Computed values

r2SCAN gives tetragonal Ni2TmSi2 [I4/mmm, no. 139] a Tm 5d contribution to N(E_F) in states per eV per Tm atom of 0.65, a Ni 3d contribution to N(E_F) in states per eV per Ni atom of 0.72 and a Si 3p contribution to N(E_F) in states per eV per Si atom of 0.32.
r2SCAN+rVV10 predicts that monoclinic IrAgBr6 [C2/m, no. 12] has an Ag 4d contribution to N(E_F) in states per eV per Ag atom of 0.18, an Ir 5d contribution to N(E_F) in states per eV per Ir atom of 1.47 and a Br 4p contribution to N(E_F) in states per eV per Br atom of 0.39.
r2SCAN predicts that rhombohedral Au2SbTe [R3m, no. 160] has a width of the hyperbolic region of 0.00 eV and an interband ε_2 averaged over 800–2500 nm of 66.
r2SCAN predicts that orthorhombic CuSm2NaS4 [Cmcm, no. 63] has a ΔE_f of -1.85 eV/atom.
HSE06 predicts that Ag5Bi2O6 [P-31m] has a highest O on-site moment magnitude within atom-centered spheres of 0.14 μ_B.
r2SCAN predicts that orthorhombic InCo2Ti2 [Cmmm, no. 65] has a ΔE_f of -0.24 eV/atom.
r2SCAN+rVV10 predicts that orthorhombic Pd(IO3)2 (palladium iodate) [Pbca, no. 61] has a Pd 4d orbital occupancy per atom of 8.5, an occupied Pd 4d band centre relative to the VBM of -1.52 eV, an I 5p orbital occupancy per atom of 2.2, an occupied I 5p band centre relative to the VBM of -6.21 eV, an O 2p orbital occupancy per atom of 4.8 and an occupied O 2p band centre relative to the VBM of -3.73 eV.
r2SCAN+rVV10 predicts that Rb3DySc2Se6 [C2/m] (remark: 4f levels left out) has a computed electronic band gap of 1.86 eV.
r2SCAN+rVV10 gives tetragonal SnLaSe [P4/nmm, no. 129] a plasma energy of 4.83 eV, a r.m.s. Fermi speed of 7.39 ×10⁵ m/s, a ρ·λ of 19.3 ×10⁻¹⁶ Ω m², a lowest plasma frequency ω_p of 1.28 eV, a plasma frequency along the direction where it is highest of 5.85 eV and a ρλ along the most favorable axis of 13.6 ×10⁻¹⁶ Ω m².
r2SCAN+U predicts that tetragonal Mo2ScCaO8 [I-4, no. 82] has a stiffness matrix element C11 of 229 GPa, a stiffness matrix element C12 of 127 GPa, a stiffness matrix element C13 of 60.4 GPa, a stiffness matrix element C33 of 155 GPa, a stiffness matrix element C44 of 28.6 GPa and a stiffness matrix element C66 of 6.4 GPa.
r2SCAN predicts that orthorhombic RhYSb [Pnma, no. 62] has an imaginary part of the dielectric constant due to interband transitions at 0.5 eV of 30, an imaginary part of the dielectric constant due to interband transitions at 0.75 eV of 16, an imaginary part of the dielectric constant due to interband transitions at 1 eV of 12, an imaginary part of the dielectric constant due to interband transitions at 1.25 eV of 16, an imaginary part of the dielectric constant due to interband transitions at 1.5 eV of 14 and an imaginary part of the dielectric constant due to interband transitions at 2 eV of 12.
r2SCAN gives NdNiAl [P-62m] a Nd 5d orbital occupancy per atom of 2.4, an occupied Nd 5d band center relative to the Fermi level of -2.19 eV, a Ni 3d orbital occupancy per atom of 8.9, an occupied Ni 3d band center relative to the Fermi level of -1.86 eV, an Al 3p orbital occupancy per atom of 2.2 and an occupied Al 3p band center relative to the Fermi level of -2.44 eV.
r2SCAN+U gives monoclinic PuCu2Cs2O6 [C2/m, no. 12] a Cs 5p orbital occupancy per atom of 5.9, an occupied Cs 5p band center relative to the Fermi level of -7.76 eV, a Cu 3d orbital occupancy per atom of 9.4, an occupied Cu 3d band center relative to the Fermi level of -3.18 eV, a Pu 6d orbital occupancy per atom of 1.7 and an occupied Pu 6d band center relative to the Fermi level of -4.31 eV.
r2SCAN predicts that monoclinic ZnPt3Rh4 [C2/m, no. 12] has an interband ε_2 averaged over 800–2500 nm of 102.
r2SCAN+rVV10 gives triclinic C6H16N6NiS2 [P-1, no. 2] a bulk modulus B_0 of 16 GPa.
r2SCAN predicts that orthorhombic CuPt4Mn3 [Pmmm, no. 47] has an avg. Bader charge (Mn) of 0.99 e, an avg. Bader charge (Pt) of -0.81 e and an avg. Bader charge (Cu) of 0.27 e.
r2SCAN+rVV10 shifted to the HSE06 gap gives monoclinic VCe2Cs2Se6 [C2/m, no. 12] a long-wavelength index of refraction of 3.61, a high-frequency dielectric constant of 13.0, an index of refraction n for 589 nm light of 2.79, a Δn (long-wavelength limit) of 1.620, a birefringence Δn at 589 nm of 0.205 and an absorption threshold for vertical transitions at α = 1 μm⁻¹ of 0.20 eV.
r2SCAN gives rhombohedral Au4Mg2CaBa [R-3m, no. 166] a CIELAB lightness L* of 81, a CIELAB a* of -1, a CIE b* of 2 and a chroma C* of 2.
r2SCAN with spin–orbit coupling gives monoclinic C3H5AgOS2 [P21/c, no. 14] a valence-band spin splitting of 0.00 meV, a valence-band spin-splitting constant of 0.00 eV Å, a SOC-induced conduction-band spin splitting of 0.00 meV and a spin-splitting coefficient α for conduction electrons of 0.00 eV Å.
r2SCAN+rVV10 predicts that tetragonal SnZn2Se4 [I-4, no. 82] has a pressure coefficient of the band gap dE_g/dP of 30.2 meV/GPa, a computed bandgap volume deformation potential α_V of -1.30 eV, a computed direct-gap volume deformation potential a_V of -1.30 eV and a bulk modulus of 43.1 GPa.
HSE06 predicts that monoclinic MoAc2LiO6 [P21/c, no. 14] has a computed smallest direct gap of 1.50 eV.
r2SCAN predicts that tetragonal InPt3Ca2Si4 [P-4m2, no. 115] has a bulk modulus B_0 of 122 GPa.
r2SCAN+rVV10 predicts that orthorhombic BiCa4NTe [Cmcm, no. 63] has a ΔE_hull of 28 meV/atom, an energy of cohesion of 4.09 eV/atom, a density of 4.63 g/cc and a formation energy per atom including spin-orbit coupling of -1.404 eV/atom.
r2SCAN+U gives monoclinic UNaBr5 [C2/c, no. 15] an avg. Bader charge (Na) of 0.89 e, an avg. Bader charge (U) of 2.26 e and an avg. Bader charge (Br) of -0.63 e.